We ran r2SCAN on Ta2MoRe (Fm-3m) and found that its phonon-limited resistivity at 300 K along the best direction in r2SCAN is 4.52 μΩ cm, its ratio of the highest to the lowest resistivity by direction in r2SCAN is 1, its phonon-limited resistivity at 77 K by Ziman's formula in r2SCAN is 0.58 μΩ cm, its rise of the phonon-limited resistivity with temperature at 300 K in r2SCAN is 0.372 % per K, its Drude lifetime of the electrons at 300 K in r2SCAN is 21.5 fs and its plasma energy in r2SCAN is 7.09 eV. When LiSn (Pm-3m) is calculated with r2SCAN, the formation energy is -0.3 eV/atom. In the lab, LiSn (ζ) shows a formation enthalpy of -70.2 kJ/mol, or -0.364 eV/atom. When Ba2Al2GeSi (Imm2) is calculated with r2SCAN+rVV10, the density is 4.32 g/cm³, the energy above competing phases is 102 meV/atom, the cohesive energy is 3.91 eV/atom and the states at Fermi level is 0.59 per eV per atom. When YAgS2 (P-3m1) is calculated with QSGW, the least direct gap by QSGW is 3.25 eV. When SrGa2Al2 (I4/mmm) (wavelength: 633, thickness: 10) is calculated with r2SCAN+rVV10, for the best-conducting or the mean polarisation, the energy of the lowest plasmon for the best-conducting or the mean polarisation is 13.39 eV. When BaInSn4 (P6/mmm) is calculated with r2SCAN, for the best-conducting or the mean polarisation, the energy of the lowest plasmon for the best-conducting or the mean polarisation is 11.79 eV. We ran PBEsol on Na2H(OH) (Cm) and found that its volume is 12 Å³/atom. When HfVP (I4/mmm) (wavelength: 450, thickness: 10) is calculated with PBEsol, the least plasma energy over polarisations is 3.51 eV, the reflectance at 450 nm is 57 %, the plasmonic quality −ε1/ε2 at 450 nm is 0.25, the lightness L* is 80, the redness a* is 0.00 and the yellowness b* is 0.00. We ran r2SCAN with independent particles and r2SCAN's gap, where absorption reaches 1 per μm on Na2PdSe2 (Cmc21) (gap: own, wavelength: 589, thickness: 500) (remark: by direct transitions alone, 0.51 eV above the indirect gap) and found that its photon energy at which absorption reaches 1 per μm is 1.43 eV. When PdZr2Se4 (Pm) is calculated with r2SCAN, averaged at 300 K, the mean hole mass is 0.55 mₑ. We ran r2SCAN+rVV10 on CsKAu2S2 (Amm2) and found that its computed band gap is 2.1 eV. We ran r2SCAN+rVV10 on InBr3 (C2/m) and found that its magnetic moment is 0.0 μB/atom. We ran strained cells' levels (r2SCAN, without spin-orbit coupling) on YBiBr6 (R3) (temperature: 300, bands: hse06, carriers: holes, doping: 19) and found that its holes' deformation potential is 1.0 eV. We ran optB86b-vdW on MoI2F6 (Cmmm) and found that its magnetic moment is 0.0 μB/atom. We ran r2SCAN on pseudowollastonite-type SrGeO3 (C2/c) and found that its formation energy is -2.5 eV/atom. When Li4Cu3AlP4 (P-43m) is calculated with r2SCAN, the computed band gap is 0.0 eV. When Ga2NbS2 (R3m) (wavelength: 633, thickness: 10) is calculated with r2SCAN, the chroma C* is 7, the share of sunlight that a flat surface absorbs is 39 %, the transmittance of daylight through a film 10 nm thick is 31 %, the width of the hyperbolic range of photon energy is 0.94 eV and the contrast of the reflectance between polarisations at 633 nm is 4 points. When ZnZr(BO3)2 (R-3) is calculated with r2SCAN, the density-of-states mass of the electrons is 20.12 mₑ, the electron mass in the lightest direction is 3.72 mₑ, the electron mass in the heaviest direction is 15.3 mₑ, the electrons' distance to the next band at their edge is 0.42 eV, the density-of-states mass of the holes is 3.37 mₑ and the hole mass in the lightest direction is 1.16 mₑ. When NdAlSi (I41md) is calculated with PBEsol, at 300 K with vibrations, the volume at 300 K with vibrations by PBEsol is 21.32 Å³ per atom. We ran a calculation of effective masses (r2SCAN on HSE06's structure, without spin-orbit coupling) on Pb2ZrTiO6 (R3) and found that its hole mass in the lightest direction is 0.76 mₑ, its hole mass in the heaviest direction is 0.81 mₑ, its holes' distance to the next band at their edge is 0.99 eV, its electrons' least distance to the next band, among the states near their edge is 0.11 eV and its holes' least distance to the next band, among the states near their edge is 0.89 eV. We ran a learned potential, harmonic, on a structure that the potential relaxed and DFT didn't on Ir2BeZn (Fm-3m) (element: Zn) and found that its lowest optical phonon at Γ (negative if imaginary) by a learned potential is 136 cm⁻¹, its highest phonon at Γ without the LO shift by a learned potential is 365 cm⁻¹, its lowest phonon among the waves that double the cell (negative if imaginary) by a learned potential is 61 cm⁻¹, its most imaginary phonon (negative, or 0 if there is none) by a learned potential is 0 cm⁻¹, its top of the phonon spectrum by a learned potential is 365 cm⁻¹ and its mean phonon frequency by a learned potential is 206 cm⁻¹. We ran HSE06 on VReO6 (I4) and found that its computed band gap is 1.7 eV. We ran r2SCAN on KBeSb (P63/mmc) and found that its density is 3.39 g/cm³, its energy above competing phases is 23 meV/atom and its cohesive energy is 2.76 eV/atom. We ran r2SCAN, from the optical spectrum on Ni5Te4 (Pmm2) (wavelength: 633, thickness: 10) and found that its plasma energy of the free electrons is 2.96 eV. We ran r2SCAN+rVV10 on RbCu3Br4 (I222) (remark: without LO-TO splitting) and found that its highest zone-center phonon is 291 cm-1. We ran Boltzmann equation in r2SCAN on CeThN2Te (I4mm) (temperature: 300) and found that its mean lattice thermal conductivity at 300 K by the Boltzmann equation in r2SCAN is 8.65 W/(m K). When ScZrTc (P4/nmm) is calculated with r2SCAN+rVV10, the formation energy is -0.3 eV/atom. We ran r2SCAN on Ta5Ge3 (I4/mcm) and found that its volume is 16 Å³/atom. We ran r2SCAN on Ca3La2Zn4Te3 (P-3m1) and found that its largest atomic moment is 0.14 μB, its magnetisation is 0.05 T, its size of the spin polarisation at Fermi level is 3 % and its lead of parallel spins over the best other order is 17 meV per magnetic atom. When Zn6Ge3Se5S7 (Cm) is calculated with an independent-particle absorption spectrum (r2SCAN, shifted to HSE06's gap), the birefringence at 589 nm is 0.049, the refractive index at 589 nm is 2.57 and the computed height of the onset of absorption above the band gap is 0.06 eV. When ScTiBe2Ge2 (P63/mmc) is calculated with r2SCAN, the formation energy is -0.5 eV/atom. We ran r2SCAN, of the electrons alone, at long wavelengths on CsLi2PbCl5 (P4/mmm) and found that its birefringence is 0.072 and its refractive index is 1.811.